Simulation summary

## an isolated pair of neutral Fe and Hf atoms, lowest electronic state found, spin-unrestricted
scalar-relativistic r2SCAN results
N_α − N_β at R = 0.35 Å: 4
N_α − N_β at R = 0.4 Å: 4
N_α − N_β at R = 0.45 Å: 2
N_α − N_β at R = 0.5 Å: 2
N_α − N_β at R = 0.6 Å: 2
N_α − N_β at R = 0.7 Å: 2

## wurtzite AlN (P63mc), P on Al's site, charge -1, spin 1/2, about Cs symmetry, nucleus: Al with 4 N at 1.87 to 1.94 Å, 3.09 Å from the atom with the most spin, mean of 2 alike
HSE results
remark: this charge is never the stable one; the isotropic part lacks core polarization
smallest-magnitude principal value of the ²⁷Al hyperfine tensor: 5.69 MHz
principal ²⁷Al hyperfine coupling of second-largest magnitude: 6.13 MHz
²⁷Al principal hyperfine constant A_ii (largest in magnitude): 7.98 MHz

## clean (111) surface of copper, surface Cu atom (bonded to H and 9 Cu; level with the adsorbate-free surface's top heavy atom; one of 3 alike) beside the adsorbed product of the step EtSH → SEt* + H* (EtSH dissociates at a bond to H), surface coverage 1.14 nm⁻²
PBEsol ΔSCF on r2SCAN+rVV10 geometries results
remark: its lab check passed, but had no case like this; the product may have lower forms
E_B(Cu 2p3/2) (E_F = 0, calibrated to one experimental line): 932.72 eV
XPS chemical shift of Cu 2p3/2 from the substrate component: -0.10 eV

## InGaZnO4 with an amorphous structure, O atom (bonded to 1 In, 1 Ga and 1 Zn; 3.25 Å from the defect) at an O vacancy (charge +2; the missing O was bonded to 1 In, 1 Ga and 2 Zn; nearest metals Ga at 2.0 Å, Zn at 2.1 Å, Zn at 2.2 Å, In at 2.4 Å and Ga at 3.5 Å)
HSE06 on r2SCAN geometries results
remark: such values missed their lab check; a learned potential made the glass
¹⁷O quadrupole coupling C_Q (eQV_zz/h): 4.12 MHz